Simulation summary

Calculations on Al<sub>4</sub>Co<sub>3</sub>Rh (space group P4/mmm, tetragonal) (uniaxially strained by +1.5% along [001]) with PBEsol yield an electronic density of states near the Fermi level (within about 0.2 eV) of 0.525 states/eV per atom, an energy relative to the unstrained structure of 1.899 meV atom⁻¹ and a longitudinal stress in uniaxial tension (+) or compression (−) of 3.364 GPa. Calculations on In<sub>3</sub>Ni<sub>2</sub> (space group P-3m1, trigonal) with v2-sregTM yield an electronic density of states near the Fermi level (within about 0.2 eV) of 0.340 states/eV per atom. Calculations on Al<sub>5</sub>W (space group R32, rhombohedral) (-2% (10-10) biaxial strain) with r²SCAN yield an electronic density of states near the Fermi level (within about 0.2 eV) of 0.237 states/eV per atom, an energy relative to the unstrained structure of 11.75 meV atom⁻¹ and an average in-plane stress (σ<sub>xx</sub> + σ<sub>yy</sub>)/2 (tensile > 0) of -6.330 GPa. With BEEF-vdW, we obtain for AlLuMn (space group Imma, orthorhombic) an electronic density of states near the Fermi level (within about 0.2 eV) of 0.926 states/eV per atom and a highest spin moment of any atom of 2.459 Bohr magnetons. Calculations on GaMoPt (space group Cmmm, orthorhombic) with r²SCAN+SOC yield an electronic density of states near the Fermi level (within about 0.2 eV) of 0.542 states/eV per atom. Calculations on Co<sub>2</sub>InY<sub>2</sub> (space group P4/mbm, tetragonal) with LDA (remark: doubtful) yield an electronic density of states near the Fermi level (within about 0.2 eV) of 0.923 states/eV per atom, a spin polarisation of the electronic states near the Fermi level of -6.14 % and a highest spin moment of any atom of 0.153 Bohr magnetons. With rVV10, we obtain for Ge<sub>4</sub>TaZr<sub>5</sub> (space group P4/m, tetragonal) (+1% (001) biaxial strain) (remark: doubtful: the k-mesh, or the interpolation on it, may be too coarse) an electronic density of states near the Fermi level (within about 0.2 eV) of 0.676 states/eV per atom. Calculations on Al<sub>4</sub>Ba (space group I4/mmm, tetragonal) (-0.75% (001) biaxial strain) with PBEsol yield an electronic density of states near the Fermi level (within about 0.2 eV) of 0.267 states/eV per atom, an energy relative to the unstrained structure of 0.779 meV atom⁻¹ and an average in-plane stress (σ<sub>xx</sub> + σ<sub>yy</sub>)/2 (tensile > 0) of -0.747 GPa. Calculations on Ti2S (space group P63/mmc) with r²SCAN-L yield an electronic density of states near the Fermi level (within about 0.2 eV) of 0.749 states/eV per atom. With PBEsol, we obtain for FeNi<sub>3</sub>S<sub>4</sub> (space group P-43m, cubic) an electronic density of states near the Fermi level (within about 0.2 eV) of 0.581 states/eV per atom, a spin polarisation of the electronic states near the Fermi level of 50.05 %, a Hill shear modulus of 28.33 GPa, a Young's modulus E in the Hill approximation of 72.40 GPa, a C<sub>11</sub> of 105.5 GPa and a C<sub>12</sub> of 28.68 GPa. Calculations on C<sub>3</sub>Nb<sub>2</sub>Ru<sub>2</sub> (space group C2/m, monoclinic) with LDA (VWN) yield an electronic density of states near the Fermi level (within about 0.2 eV) of 0.378 states/eV per atom. Calculations on CaAg6Sn2 (space group P4/mmm) (on the lattice of SrAg6Sn2) with r²SCAN yield an electronic density of states near the Fermi level (within about 0.2 eV) of 0.284 states/eV per atom. Calculations on GeIn<sub>4</sub>Sc<sub>5</sub> (space group P4/mmm, tetragonal) (-3% (110) biaxial strain) with r²SCAN yield an electronic density of states near the Fermi level (within about 0.2 eV) of 0.923 states/eV per atom, an energy relative to the unstrained structure of 19.32 meV atom⁻¹ and an average in-plane stress (σ<sub>xx</sub> + σ<sub>yy</sub>)/2 (tensile > 0) of -5.033 GPa. With HSEsol, we obtain for CuHf<sub>5</sub>Mn<sub>4</sub> (space group P4/mmm, tetragonal) (uniaxially strained by +1.2% along [110]) an electronic density of states near the Fermi level (within about 0.2 eV) of 0.613 states/eV per atom, a spin polarisation of the electronic states near the Fermi level of -42.99 % and a highest spin moment of any atom of 3.341 Bohr magnetons. Calculations on Pd<sub>2</sub>Ti (space group I4/mmm, tetragonal) (pressure: 20 GPa) with OFR2 yield an electronic density of states near the Fermi level (within about 0.2 eV) of 0.606 states/eV per atom and a mean carrier speed at the Fermi energy of 3.623 10⁵ m/s. With PBEsol, we obtain for CoFeNd<sub>2</sub>O<sub>6</sub> (space group P4/mmm, tetragonal) an electronic density of states near the Fermi level (within about 0.2 eV) of 2.031 states/eV per atom, a spin polarisation of the electronic states near the Fermi level of 55.75 % and a highest spin moment of any atom of 2.943 Bohr magnetons.